Formula & Space group & System & Theory & Remark & Defect formation energy [eV] \\
\hline
PbZnTe₂ & - & V_Te⁰ (next to 3 Pb) in a sheet, 36-atom cell, from the pure elements & HSE06 hybrid DFT & doubtful: it includes the strain energy of another functional's geometry & 1.98 \\
In3AlAs4 & I-42m & neutral As-on-Al antisite, 40-atom cell, from the pure elements & r2SCAN meta-GGA & doubtful & 2.57 \\
BaNbAs & P4/nmm & neutral O interstitial, 24-atom cell, from the pure elements & r²SCAN+D3(BJ) & - & -4.33 \\
TiTaGe & P31m, No. 157 & V_Ge⁰ (9-fold site), 27-atom cell, from the pure elements & r2SCAN meta-GGA & - & 3.02 \\
Ti2Pd2GaBi & I-42d & neutral Ti-on-Bi antisite, 24-atom cell, from the pure elements & DFT (PBEsol) & - & 2.04 \\
Co2GaGe2 & P-3m1 & neutral Ga interstitial, 30-atom cell, from the pure elements & mBEEF & doubtful: it includes the strain energy of another functional's geometry & 2.18 \\
Ta₂NbO₆ & P4₂/mnm, No. 136 & V_Nb⁰, 36-atom cell, from the pure elements & HSE06 hybrid DFT & doubtful: it includes the strain energy of another functional's geometry & -0.09 \\
YPdAl5 & P4/mmm & neutral Pd-on-Al antisite (12-fold site), 28-atom cell, from the pure elements & MACE-MPA-0 (machine-learned potential) & - & -0.81 \\
ScZrSi & P-62m & neutral Sc-on-Si antisite (next to 6 Sc and 3 Zr), 27-atom cell, from the pure elements & PET-OMat-S (machine-learned potential) & - & 3.69 \\
W3MoS4Se2Te2 & P3m1 & neutral Se-on-S antisite (site 3 of 4), 48-atom cell, from the pure elements & r²SCAN+rVV10 & doubtful: it includes the strain energy of another functional's geometry & 0.46 \\
LiAgAl₂Se₄ & I-42m, No. 121 & V_Al⁰, 40-atom cell, from the pure elements & AM05 & doubtful: it includes the strain energy of another functional's geometry & 4.57 \\
ordered InP₀.₂₅As₀.₂₅Sb₀.₅ & I-42m, No. 121 & Asᵢ⁰, 32-atom cell, from the pure elements & DFT (PBEsol) & doubtful: it includes the strain energy of another functional's geometry & 1.96 \\
In₂SbBi & P-4m2, No. 115 & Sb_In⁰, 32-atom cell, from the pure elements & mBEEF & doubtful: it includes the strain energy of another functional's geometry & 1.28 \\
PtPd9Au2 & P4/mmm & neutral Pd vacancy (site 1 of 4), 24-atom cell, from the pure elements & r²SCAN+SOC & doubtful: it includes the strain energy of another functional's geometry & 1.13 \\
Ir₃Cu & C2/m, No. 12 & V_Ir⁰ (next to 3 Cu and 9 Ir), 36-atom cell, Ir-rich & HSE06 hybrid DFT & doubtful: it includes the strain energy of another functional's geometry & 2.52 \\
Ge₂Si₉C & Cm, No. 8 & Si_Ge⁰ (site 1 of 2), 48-atom cell, from the pure elements & PET-OMAD-S (machine-learned potential) & - & -0.19 \\